According to optB88-vdW on rev-vdW-DF2 geometries, an ordered monolayer of the amine C10H6F17N (R-NH2 → RNH2*, R = 1H,1H,2H,2H-perfluorodecyl) on bare Au(111) (3.43 molecules per nm², 1 per cell) (remark: not checked against measurements; noisy by about 0.05 eV; without the herringbone reconstruction) has a work function of the bare surface of 5.49 eV.

According to r2SCAN+rVV10, the band of the B-O stretch of O bonded to B and Si (one mode per cell) at the reacting site after the step O-H* + BCl3 → O-BCl2* + HCl on α-cristobalite SiO2(101) with a single-silanol density of 4.9 nm⁻² (1.6 nm² supercell) (remark: the product may have lower forms) has an average length of the bonds undergoing the stretching vibration of 1.333 Å and an interatomic force constant along the bond axis, from the Cartesian Hessian of 34.8 eV/Å².

At the r2SCAN+rVV10 level, a freestanding HfO2 membrane with (011) faces and 8 cation layers, derived from the centrosymmetric Pbcn polymorph (indexing cell 4.9 Å × 5.7 Å × 5.2 Å, H2O uptake of 2 per 38 Å² per side) (remark: not checked against measurements; sensitive to the arrangement of H) shows a ⟨d_bond⟩ in cation layer 1 from the higher-E_vac face of 2.042 Å, a ⟨d_bond⟩ in cation layer 2 from the higher-E_vac face of 2.080 Å, a ⟨d_bond⟩ in cation layer 3 from the higher-E_vac face of 2.083 Å, a ⟨d_bond⟩ in cation layer 4 from the higher-E_vac face of 2.080 Å, a ⟨d_bond⟩ in cation layer 5 from the higher-E_vac face of 2.080 Å and a ⟨d_bond⟩ in cation layer 6 from the higher-E_vac face of 2.083 Å.

At the HSE06 on r2SCAN geometries level, an O atom (bonded to 3 In and 1 Ga; 3.97 Å from the defect) at interstitial H (charge -1; as H on metal; nearest metals In at 1.8 Å, In at 2.1 Å, In at 3.1 Å, Ga at 3.3 Å and Ga at 3.3 Å) in amorphous In-Ga-O with In:Ga = 1:1 (remark: such values missed their lab check; a learned potential made the glass; usually not the lowest form at this charge; includes a lasting rearrangement of the glass) shows a ¹⁷O quadrupolar coupling constant C_Q of 2.74 MHz.

According to r2SCAN molecular dynamics, one impact of a neutral 35 eV Ar atom on rearranged amorphous Si3N4 with F and NH (normal incidence, impact parameter 1.77 Å to H (0.7 Å above the top) and 1.30 Å to N (at the top), slab at 0 K, depths below the host's highest atom, negative above it) (remark: one trajectory, not a mean; a learned potential made the glass) has a projectile's kinetic energy 30.6 fs into the simulation of 7.14 eV, a projectile's kinetic energy 45 fs into the simulation of 3.65 eV, a projectile's kinetic energy 78.8 fs into the simulation of 2.06 eV, a projectile's kinetic energy 118.1 fs into the simulation of 2.30 eV, a projectile's kinetic energy 170.9 fs into the simulation of 2.66 eV and a projectile's kinetic energy 205.9 fs into the simulation of 2.67 eV.

At the DFT (PBEsol) level, an isolated Mo adatom on Cu(111) whose top layer contains Mn at a fraction of 1/4 (remark: functionals disagree on its spin; the added element's arrangement is assumed) shows a nearest Cu neighbor distance in the transition-state geometry of the most favorable hop of 2.48 Å, a saddle-point height over the outermost atom of the clean surface, lowest-energy hopping path of 1.80 Å, a Bader partial charge at the lowest-barrier hop's transition state of 0.33 e and an unsigned Hirshfeld spin moment of the adatom in the transition state for the easiest hop of 3.53 μB.

At the r2SCAN+rVV10//rev-vdW-DF2 level, the reaction HCOOH* → HCO* + OH* on Ru(0001) precovered with 5.9 CO per nm² (1.02 nm² cell) (remark: the same calculation in rev-vdW-DF2 missed its lab check on clean surfaces' barriers; any barrier to entering the layer is left out) shows a transition-state energy referenced to the vapor-phase reactant of -0.73 eV.

At the r2SCAN on HSE06 geometries level, iridium on the indium site in bixbyite indium(III) oxide (charge +1, spin 1/2, on the In site with 6 O at a mean 2.18 Å, about Ci symmetry, nucleus: O with 1 Ir at 2.00 Å and 3 In at 2.22 to 2.29 Å, 2.0 Å from the atom with the most spin, mean of 2 alike) shows an eQV_zz/h at the ¹⁷O nucleus of -3.99 MHz and a local spin population from Voronoi analysis of 0.069 electrons.

According to r2SCAN ΔSCF on r2SCAN+rVV10 geometries, a C atom (in C10H10ClHf; bonded to H, 2 C and Hf; one of 10 alike) of reacted HfCp2Cl2 (split into C10H10ClHf (on O) and Cl (on Zr)) on hydroxylated monoclinic ZrO2 (-111) facet with 4.5 μ-OH groups per nm² (θ = 0.75 nm⁻²) (remark: its lab check passed, but had no case like this; other products may be lower) has a binding energy Eb of the carbon 1s level with respect to the vacuum level of the surface without adsorbates (calibrated to one measured line) of 289.94 eV.

According to r2SCAN+rVV10, the reaction AsH3(g) + Cl* → AsH2* + HCl(g) (exchange with a surface group; the molecule's H atom bonds to the surface group's Cl atom, and the rest of the molecule stays on the surface) at a surface In atom on otherwise clean (110)-oriented InP surface (neighbouring P atom carrying H, lateral cell area 1.47 nm²) has a ZPE correction to the adsorption energy of the unreacted adsorbed state of 0.06 eV and a zero-point vibrational contribution to the energy of reaction, from isolated reactants to isolated products of -0.02 eV.

According to HISS, interstitial B near the interface of HfO2/SiO2 on Si(001) (model 2) (0.0 Å into the amorphous SiO2 from interface 3, the second interface of SiO2 with HfO2, bonded to 2 O at charge +3, bonded to 2 Hf + 1 O at charge -1) (remark: one site in one model; includes a wider rearrangement of the stack; the defect moves or rebonds away from this site; not converged with the cell's size; its depth differs with its charge; the same calculation in HSE06 missed its lab check) has a U_eff (q = +2) of -1.56 eV, a U_eff (q = +1) of 5.01 eV and a U_eff (q = 0) of -1.68 eV.

According to rev-vdW-DF2, an ordered monolayer of the carboxylic acid C13H10O2 (R-COOH → RCOO* + ½ H2, R = biphenyl-4-yl) on clean platinum (111) surface (2-molecule cell, 5 molecules/nm²) has a mean number of surface anchoring bonds of 2 per molecule and an average O(molecule)–Pt(surface) bond distance of 2.12 Å.

According to a mean-field microkinetic model on RPBE//rev-vdW-DF2 (worse than guessing on published processes), thermal ALD of CuAl on Al/Cu-terminated η2-CuAl(001) (axes b < c < a) from [Cu(Me-amd)]2, then AlH3(N(CH3)3) (doses: 10 Pa for 2 s then 100 Pa for 10 s, with 5 s purges, Me-amd: N,N'-dimethylacetamidinate) (remark: this model missed its lab check; growth from the precursor alone may be false; the precursor already loosens a ligand as it lands; the model has no sink for the precursor's carbon, so any that stays limits growth; unlimited, CVD-like growth from an endless supply of gas, off the film's composition, with solid AlN favoured; the co-reactant alone keeps depositing its own metal) has a net growth per cycle of aluminum at a deposition temperature of 300 °C of 1.7e+06 atoms/nm² and a net growth per cycle of copper at a deposition temperature of 300 °C of 3.2 atoms/nm².

According to transition-state theory on r2SCAN+rVV10, the reaction Ta-O + CH3OH → Ta-OCH3 + H-O of one molecule with one Ta-O bond in amorphous-phase Ta2O5 (local geometry of one site selected for a low transition state: Ta–O 1.9 Å, Ta–O–Ta 130°, 6 O nearest neighbours at the attacked Ta, 2 Ta at the leaving O) (remark: not checked against measurements; a learned potential made the glass; other bonds change too; the search is unsure in glasses with a metal; the attacked bond doesn't fully break; no tunnelling or back reaction) has a log₁₀ k (k in s⁻¹, from the reactant complex, 400 °C) of 10.9, a log10 of the reaction rate per bond in s⁻¹ at 400 °C, in equilibrium with the gas at 1 bar of 2.6, a log₁₀ k (k in s⁻¹, from the reactant complex, 900 °C) of 11.9 and a log10 of the reaction rate per bond in s⁻¹ at 900 °C, in equilibrium with the gas at 1 bar of 2.9.

At the binary-encounter-Bethe (BEB) theory on G0W0 levels//ωB97X-D3(BJ) level, gaseous BiOF (name: fluorooxobismuth) (remark: not checked against measurements) shows a total electron ionization cross section at 100 eV of 7.20 Å², a total electron ionization cross section at 200 eV of 5.98 Å², a total electron ionization cross section at 500 eV of 3.66 Å² and a total electron ionization cross section at 1000 eV of 2.25 Å².

At the r2SCAN meta-GGA level, a Ga atom (bonded to 4 O at 1.81 to 1.98 Å) in amorphous In-Ga-O with In:Ga = 1:5 (defect-free quenched configuration #3) (remark: such values missed their lab check; a learned potential made the glass) shows a ⁷¹Ga QCC (C_Q) of -24.5 MHz and an electric field gradient asymmetry parameter of 0.80.

At the LAK on r2SCAN geometries level, an O atom (bonded to 2 Ga and 1 Zn; to 2 Ga and 2 Zn without the defect; 2.45 Å from the defect) at an O vacancy holding two H (charge +2; as one H on metal and a hydroxyl; the missing O was bonded to 2 Ga and 2 Zn; nearest metals Ga at 1.7 Å, Ga at 2.3 Å, Zn at 2.4 Å, Zn at 2.5 Å and Ga at 3.5 Å) in amorphous Ga-Zn oxide (Ga:Zn = 2:1) (remark: such values missed their lab check; a learned potential made the glass) shows a ¹⁷O quadrupolar coupling constant C_Q of 4.99 MHz.

According to r2SCAN meta-GGA, a Zn atom (bonded to 4 O at 1.95 to 1.99 Å) in amorphous In-Zn oxide (In:Zn = 1:1) (defect-free, quenched sample 5) (remark: such values missed their lab check; a learned potential made the glass) has an electric quadrupole interaction constant C_Q(⁶⁷Zn) of 12.2 MHz and an electric field gradient asymmetry parameter of 0.63.

At the r2SCAN meta-GGA level, one F atom replacing one O atom in amorphous In-Ga-Zn oxide (In:Ga:Zn atomic ratio 5:1:3) (defect charge +1, fluoride anion with one Zn–F bond of 2.14 Å and two In–F bonds of 2.23 and 2.33 Å) (remark: a learned potential made the glass) shows a wavenumber of the highest harmonic normal mode of the defect in a frozen host of 334 cm-1 and a Bader charge q_Bader of that F of -0.80 e.

According to rev-vdW-DF2//r2SCAN+rVV10, the reaction O-H* + O-Ti(OMe)3* → (O)2Ti(OMe)2* + MeOH (later ligand exchange; following O-H* + Ti(OMe)4 → O-Ti(OMe)3* + MeOH; the grafted Ti is bonded to one O and one OH of the surface) on hydroxylated anatase TiO2(001), with 4.7 terminal OH per nm² (1.28 nm² cell) (remark: not checked against measurements; may be largely strain; other bonds change too) has a ΔE to the non-interacting products (reaction energy) of 1.10 eV and an energy required to desorb the gaseous product of 0.44 eV.

At the r2SCAN meta-GGA level, a free-standing [100] NW (diameter 0.62 nm) of zirconium trialuminide (I4/mmm) (D023, Al5Zr2 per 7-atom repeat) (remark: not checked against measurements; magnetic here, unlike the bulk, perhaps spuriously) shows an excess energy with respect to bulk at 0 K with metallic zirconium as the reference for surplus atoms of 1.422 eV per atom and an excess energy per unit nominal surface area at 0 K with metallic zirconium as the reference for surplus atoms of 2.05 J/m².

At the HSE06 hybrid DFT level, an O vacancy with added 2 F near the interface of SiO2 on 4H-SiC(11-20) (0.6 Å into the amorphous SiO2 from interface 1) (remark: one site in one model; its rebonding leaves an atom further out short of a bond; this method missed its lab check) shows a C-13 A_iso for the atom with the most unpaired spin in the +1 charge state of 105.8 MHz.

According to PBEsol on rescaled r2SCAN geometries, an added chlorine atom in amorphous Ir45Ta55 (averaged over cells, excluding ZPE) (remark: not checked against measurements; an unconverged hop may be higher; for H in metallic glasses such barriers are mostly above the measured ones; a learned potential made the glass) has a per-atom permeation barrier relative to gaseous Cl2 of 3.06 eV.

According to HSE06 on r2SCAN geometries, a Ga atom (neighbours O at 1.80, 1.86 and 1.94 Å; H at 1.55 Å; nearest metal Ga at 2.84 Å; 1.55 Å from the defect) at interstitial H (charge -1; as H on metal; nearest metals Ga at 1.5 Å, Zn at 2.1 Å, Ga at 2.5 Å, Ga at 2.8 Å and Ga at 2.9 Å) in amorphous Ga-Zn-O with Ga:Zn = 5:1 (remark: such values missed their lab check; a learned potential made the glass; usually not the lowest form at this charge) has a ⁷¹Ga QCC (C_Q) of 26.9 MHz and an electric field gradient asymmetry parameter of 0.36.